Computed values

Crystal	Symmetry	Theory	Result	lab value
GdCrCl6	C2	r2SCAN+U+rVV10	volume 26.2 Å³ per atom	-
CaY4S7	Cm	r2SCAN shifted to the HSE06 gap	calculated onset above band gap 0.99 eV; onset of direct absorption at 10 per μm 3.69 eV; direct absorption at 589 nm 0.00 per μm; efficiency of an ideal solar cell 0.5 μm thick by direct absorption 5.4 %	-
La₄Sb₂N₂Se	C2/m, monoclinic	r2SCAN+rVV10	permittivity at 633 nm (ε1) 10; permittivity at 633 nm (ε2) 3.1	-
V2Si4O11	P-1	r2SCAN+U	elastic constant (C45) 0.5 GPa; elastic constant (C46) -1.4 GPa; elastic constant (C56) -7.7 GPa	-
ferroelectric strontium bismuth tantalate	-	HSE06	calculated band gap 3.78 eV	band gap = 3.94 eV (photoconductivity)
WRh₆Pt	C2/m, monoclinic	r2SCAN	colour CIELAB (L*) 88; colour CIELAB (a*) 1; colour CIELAB (b*) 2; colour CIELAB (C*) 2	-
BaMg₂Au₄Al	R3̄m, rhombohedral	r2SCAN	interband ε2 (3 eV) 7.1; interband ε2 (5 eV) 4.6	-
Zr₂AuAl	P4/mmm, tetragonal	r2SCAN	mean Bader charge (Zr) 1.05 e; mean Bader charge (Au) -1.30 e; mean Bader charge (Al) -0.81 e	-
InAlS₃	Cmc2₁, orthorhombic	r2SCAN+rVV10	mean electron effective mass 0.41 electron masses	-
AuCd₃	P6₃cm, hexagonal	r2SCAN	mean Bader charge (Au) -0.88 e; mean Bader charge (Cd) 0.29 e	-
La₂GaSi₂	Immm, orthorhombic	r2SCAN	interband ε2 (0.5 eV) 27; interband ε2 (0.75 eV) 31; interband ε2 (1 eV) 26; interband ε2 (1.25 eV) 24; interband ε2 (1.5 eV) 25; interband ε2 (2 eV) 24	-
CoMnAlO₄	P4₁22, tetragonal	r2SCAN+U	largest spin moment within a sphere 3.36 μB; best other order less best altermagnet -1.5 meV per magnetic atom	-
Rb₇NaZn₂O₆	P1̄, triclinic	r2SCAN	nearest neighbours (Zn–O) 1.88 Å; nearest neighbours (Na–O) 2.36 Å; nearest neighbours (Rb–O) 2.66 Å	-
TiVCoAl	F4̄3m, cubic	r2SCAN	electrons per atom (filled shells, Ti 3d) 2.9; band centre from the valence band top (filled shells, Ti 3d) -2.00 eV; electrons per atom (filled shells, V 3d) 4.0; band centre from the valence band top (filled shells, V 3d) -1.73 eV; electrons per atom (filled shells, Co 3d) 7.9; band centre from the valence band top (filled shells, Co 3d) -1.86 eV	-
Ba₂Zn₁₅Al₂	R3̄m, rhombohedral	r2SCAN	width of hyperbolic range 0.00 eV; mean interband ε2 from 800 to 2500 nm 66	-
V₅W₄Ru	P4/mmm, tetragonal	r2SCAN	states at the Fermi level 0.50 per eV per atom	-
BaMg₂Ni	Cmcm, orthorhombic	r2SCAN	shear modulus 17.5 GPa; Young's modulus 43.9 GPa; Poisson ratio 0.26; density 3.89 g/cm³; hydrostatic bulk modulus 29.1 GPa; universal anisotropy index 0.61	-
Sc₂RhPtGa₄	Amm2, orthorhombic	r2SCAN	field gradient Vzz (Rh) 4.05 ×10²¹ V/m²; field gradient's asymmetry (Rh) 0.27	-
TiNbFe4	F-43m	r2SCAN	states at the Fermi level 0.82 per eV per atom	-
Zr10Ir3Pt3	P-62m	r2SCAN	volume 19.6 Å³ per atom	-
Sc₅PtCu₂	I4/mcm, tetragonal	r2SCAN	absorption of a small sphere in water (400 to 700 nm) 23 μm²/μm³; absorption of a small sphere in water (700 to 1350 nm) 5.9 μm²/μm³	-
BaMg₃Pb₂	C2/m, monoclinic	r2SCAN	colour CIELAB (L*) 80; colour CIELAB (a*) 0.00; colour CIELAB (b*) -1; colour CIELAB (C*) 1	-
C₂H₂Cl₂Cu₂N₃	Pnna, orthorhombic	r2SCAN+rVV10 shifted to the HSE06 gap	refractive index at long wavelengths 2.23; electronic permittivity 4.95; refractive index at 589 nm 1.65; birefringence at long wavelengths 0.368; birefringence at 589 nm 0.611; onset of direct absorption at 1 per μm 1.71 eV	-
TiSn(PO₄)₂	P2₁/m, monoclinic	r2SCAN	nearest neighbours (P–O) 1.48 Å; nearest neighbours (Ti–O) 1.86 Å; nearest neighbours (Sn–O) 2.12 Å	-